First-principles data

one He atom + free-standing SV graphene (one C vacancy) / RPBE-D3(0) on r2SCAN+rVV10 geometries (remark: r2SCAN+rVV10 missed its lab check on the few such cases measured; assumes that the spin changes freely; partly strain, at r2SCAN+rVV10's lattice constant) / permeation barrier from the physisorbed state 3.59 eV
the reaction HCOO* → HCO* + O* on Ru(0001) / RPBE//rev-vdW-DF2 (remark: not checked against measurements) / energy change of the surface reaction, each species adsorbed on its own 0.13 eV
two-atom system of uncharged B and Ca in free space, lowest-energy electronic solution found, interaction potential in units of the bare nucleus–nucleus Coulomb energy / scalar-relativistic r2SCAN (remark: not checked against measurements) / V(r)/[Z₁Z₂e²/(4πε₀r)] at a separation of 0.8 Å 0.0379 / V(r)/[Z₁Z₂e²/(4πε₀r)] at a separation of 0.9 Å 0.0259 / V(r)/[Z₁Z₂e²/(4πε₀r)] at a separation of 1 Å 0.0178 / V(r)/[Z₁Z₂e²/(4πε₀r)] at a separation of 1.1 Å 0.0124 / V(r)/[Z₁Z₂e²/(4πε₀r)] at a separation of 1.2 Å 0.00895 / V(r)/[Z₁Z₂e²/(4πε₀r)] at a separation of 1.3 Å 0.00659
OH-terminated amorphous HfO₂ (6.7 OH nm⁻²), C atom (in C4H10Al; bonded to 2 H, C and Al; one of 2 alike) of the adsorbed product of the step O-H* + AlEt3 → O-AlEt2* + C2H6, areal coverage of 0.84 per square nanometer / r2SCAN ΔSCF on r2SCAN+rVV10 geometries (remark: not checked against measurements; one small patch, and a learned potential made the glass; the product may have lower forms) / C 1s binding energy minus that of C with bonds to 2 H, C and Al in triethylaluminium vapour -1.82 eV / initial-state part of the C 1s shift (relative to C bonded to 2 H, C and Al in gaseous AlEt3) -1.12 eV / final-state (screening) part of the C 1s shift (relative to C bonded to 2 H, C and Al in gaseous AlEt3) -0.70 eV
clean (111) facet of Cu, reaction AlCl3 → AlCl2* + Cl*, in-plane cell area 0.88 nm², pressure of the gas 10 Pa / transition-state theory on r2SCAN+rVV10 (remark: this method missed its lab check on sticking probabilities) / activation energy for reaction out of the adsorbed state from the Arrhenius equation at 250 °C 0.18 eV / lg(A/s⁻¹) for the forward reaction of the adsorbed reactant, T = 250 °C 12.5 / log10 of the forward rate constant from the adsorbed state (s⁻¹) at 250 °C 10.8 / log10 of the rate constant of the reverse reaction in s⁻¹ at 250 °C 11.2 / log₁₀ of the forward reaction rate per surface site (s⁻¹) at 250 °C, back reaction ignored 4.3
the reaction Al(N(CH3)2)2(dmap)* → Al(N(CH3)2)(dmap)* + N(CH3)2* on Al/Ni-terminated NiAl(110), dmap: 1-dimethylamino-2-propoxide / RPBE//rev-vdW-DF2 (remark: this method puts whole depositions too far uphill) / energy change of the surface reaction, each species adsorbed on its own -0.04 eV
clean a-InGaZnO₄ slab, C atom (bonded to 3 H and C) of intact adsorbed Pt(MeCp)Me3, areal coverage of 0.86 per square nanometer / HSE06 ΔSCF on r2SCAN+rVV10 geometries (remark: not checked against measurements; one small patch, and a learned potential made the glass) / core-level C 1s binding-energy shift (relative to C bonded to 3 H and C in gaseous Pt(MeCp)Me3) 0.39 eV
wurtzite indium(III) nitride (P6₃mc), substitutional H on the N site (HN), direction-averaged, q = +2, n_def = 1e20 cm⁻³, carrier-phonon scattering not included / PBEsol (partly with r2SCAN force constants) + T-matrix and Boltzmann transport (remark: the same calculation in r2SCAN missed its lab check on dopants that give free carriers; the defect's scattering is probably a little low; the host's gap nearly or wholly closes in this functional; rough, as an atom is too loosely held to be harmonic) / lattice thermal conductivity κ_L at 300 K including only the force-constant perturbation of the defect 37.6 W/m·K
reaction Al(C2H5)(Cp)* → Al(C2H5)* + (Cp)* on Al/Ir-terminated IrAl(110) / harmonic transition-state theory on rev-vdW-DF2 (remark: this method missed its lab check on barriers; the barrier may be too low, as DFT didn't follow the whole path) / decadic logarithm of the forward rate coefficient in s⁻¹ at 200 °C 0.2 / decadic logarithm of the forward rate coefficient in s⁻¹ at 300 °C 2.5 / decadic logarithm of the forward rate coefficient in s⁻¹ at 400 °C 4.1 / log₁₀(k_−1/s⁻¹), reverse step, per site with θ = 1 for each reacting adsorbate, T = 300 °C 2.9
reaction MoF₅* + SiI₃* → MoF₄* + SiFI₃* on the Si-terminated Mo₃Si(110) surface / harmonic transition-state theory on r2SCAN+rVV10//rev-vdW-DF2 (remark: the same calculation in rev-vdW-DF2 missed its lab check on barriers; a bond is so stretched that an adsorbate may be little more than its pieces) / log₁₀(k_−1/s⁻¹), reverse step, per site with θ = 1 for each reacting adsorbate, T = 300 °C -4.1
two-atom system of uncharged K and Te in free space, ΔE = E_pair − ΣE_atom, lowest electronic state identified / scalar-relativistic CCSD(T) (remark: not checked against measurements) / energy relative to the separated atoms at R = 2 Å 4.197 eV / energy relative to the separated atoms at R = 2.2 Å 1.183 eV / energy relative to the separated atoms at R = 2.4 Å -0.462 eV / energy relative to the separated atoms at R = 2.6 Å -1.307 eV
N on O's site in amorphous In-Zn oxide (In:Zn = 1:2), at an O site originally bonded to Zn at 1.92 Å, Zn at 1.99 Å, Zn at 2.08 Å, In at 2.10 Å, Fermi level at the conduction band minimum, against ½N2 and ½O2 / HSE (remark: a learned potential made the glass; not checked against measurements, and a related check on crystals missed; a single hole may be bound too weakly; one site in one model) / formation energy in charge state 0 4.82 eV
elemental silicon-I, C interstitial complexed with a F interstitial (Cᵢ–Fᵢ), q = -1, point group Cs / r²SCAN (remark: further local modes may be missing) / mean bond length d_C–Si from the defect C to its 3 nearest Si atoms (64-atom host supercell, 1×1×1 k-mesh) 1.790 Å / length of the F–Si bond at the defect center in a supercell of 64 lattice sites with single-k-point sampling 1.661 Å / total spin moment m_spin 0 μB
scandium trialuminide (Pm-3m), free-standing [100] nanowire (d = 2.16 nm), 88 atoms/cell, cell formula Al₆₆Sc₂₂, 300 K, I ∥ wire axis / PBEsol on rescaled r2SCAN geometries (remark: not checked against measurements; the k-mesh may miscount a channel) / ballistic Landauer conductance 17.3 G₀ / ballistic conductance per unit area 0.367 ×10¹⁵ S/m² / ballistic conductance per area normalized to the bulk value 0.629 / σ/σ_bulk in the constant relaxation time approximation with τ = τ_bulk 0.350
Cl substituting for Si at the coincidence interface of tetragonal WSi2(110) with Si-terminated 3C-SiC(111), one solute atom per 0.71 nm², matched at 4:9 surface cells, rotated by 0.2°, SiC strained by -1.7% and -2.5% / RPBE (remark: the same calculation in r2SCAN missed its lab check; an idealized interface, with no sites tried inside the SiC) / Rice-Wang embrittlement energy per solute atom, signed negative for embrittlers and positive for cohesion enhancers, solute ending up on the WSi₂ fracture surface -2.20 eV
thermal ALD of CuAl2 on Al-terminated θ-CuAl2(001) from Cu(P(CH3)3)(acac), then Al(CH3)3, then H2, doses: 10 Pa for 2 s then 100 Pa for 10 s then 100 Pa for 10 s, with 5 s purges, acac: acetylacetonate / a mean-field microkinetic model on rev-vdW-DF2 (worse than guessing on published processes) (remark: this model missed its lab check; the precursor already loosens a ligand as it lands; the model has no sink for the precursor's carbon, so any that stays limits growth; saturation is unsure, as dense layers rebuild the surface; no growth of CuAl2, with solid Al2O3 favoured; that may be false, as this functional puts deposition too far uphill; not yet steady) / net GPC (Al, 100 °C) 0.00 atoms/nm² / net GPC (Cu, 100 °C) 0.0075 atoms/nm² / net GPC (Al, 200 °C) -0.021 atoms/nm² / net GPC (Cu, 200 °C) -0.0066 atoms/nm² / net GPC (Al, 300 °C) 0.012 atoms/nm² / net GPC (Cu, 300 °C) 0.00 atoms/nm²
unsupported 6-cation-layer slab model of the (11-20) surface of α-Al₂O₃ (corundum, R-3c), Miller indices referred to a 4.8 × 4.8 × 13.0 Å cell, 2 HF adsorbed per 36 Å² surface cell on each side / r2SCAN+rVV10 (remark: not checked against measurements; sensitive to the arrangement of H; the k-mesh can miss a band edge) / electron affinity measured from the bulk E_C to the mean of the two surface vacuum levels 0.88 eV
vacant O site near the interface of (001)-oriented monoclinic HfO₂ on amorphous SiO₂, 0.7 Å into monoclinic HfO₂ from interface 1, site bonded to 2 Hf / HSE (remark: one site in one model; this method missed its lab check) / unrelaxed (vertical) level for charge +1→0, measured up from the VBM of monoclinic HfO₂ 5.65 eV / E_relax after vertical transition (+1 → 0) 1.13 eV / unrelaxed (vertical) level for charge 0→+1, measured up from the VBM of monoclinic HfO₂ 3.28 eV / E_relax after vertical transition (0 → +1) 1.23 eV / mass-weighted displacement ΔQ between charge states +1 and 0 4.7 amu^½ Å
gaseous SiClI2, name: chlorodiiodosilyl radical / CCSD(T)//ωB97X-D3(BJ) (remark: not checked against measurements) / IP_vert 8.22 eV / vertical electron affinity (VEA) 2.22 eV / adiabatic electron affinity EA_ad 3.17 eV / anion vertical detachment energy 3.69 eV
amorphous In₂O₃ (a-In₂O₃), In atom (neighbours O at 2.12, 2.15, 2.30, 2.33, 2.39 and 2.54 Å; H at 1.84 Å; nearest metal In at 3.14 Å; 1.84 Å from the defect) at an O vacancy holding two H (charge 0; as two H on metals; the missing O was bonded to 4 In; nearest metals In at 2.0 Å, In at 2.2 Å, In at 2.3 Å, In at 2.6 Å and In at 3.7 Å) / LAK ΔSCF on r2SCAN geometries (remark: not checked against measurements; a learned potential made the glass) / In 3d chemical shift in binding energy, referenced to the average of all In sites in the defect-free film 0.28 eV
Al(111) with 0.9 Cl per nm² on its terrace, etch step *AlCl2 + *Cl → AlCl3(g) (the Al is an adatom, and takes Cl from the terrace), 1.10 nm² cell / transition-state theory on rev-vdW-DF2//r2SCAN+rVV10 (remark: not checked against measurements; the products lie above the transition state) / log10 of the barrier-crossing rate constant in s⁻¹ at 25 °C 11.4 / log10 of the barrier-crossing rate constant in s⁻¹ at 250 °C 11.9 / log10 of the barrier-crossing rate constant in s⁻¹ at 600 °C 12.1
first intermediate in the aqueous cleavage of the Si-O bond of Si(OH)3-OSiH3 (a cluster model of SiO2) by water (helped by H2SO4), 3 further explicit waters, etchant at 1 mol/L, its parts already together, associative path; at this point: adduct / ωB97M-V/SMD//B3LYP-D4 / Wiberg bond order between the central Si and the leaving O 0.41 / IAO-derived charge of the silicon center 1.89 e / IAO charge on the leaving O -0.86 e
Mg-Ti co-doped wurtzite GaN with 4.17% Mg and 4.17% Ti on the cation sites, relaxed lattice parameters and positions (zero stress), one Ga₄₄Mg₂Ti₂N₄₈ SQS, no configurational averaging / r2SCAN+rVV10 / cell volume normalized per cation site 22.80 Å³ / c/a 1.623 / mean wurtzite internal parameter u 0.3774
electron-induced heterolytic dissociation GeCl₂(CO) → GeCl₂⁻ + CO⁺ in the gas phase / PBE0-D3(BJ)//ωB97X-D3(BJ) (remark: not checked against measurements) / thermochemical onset at 0 K 12.66 eV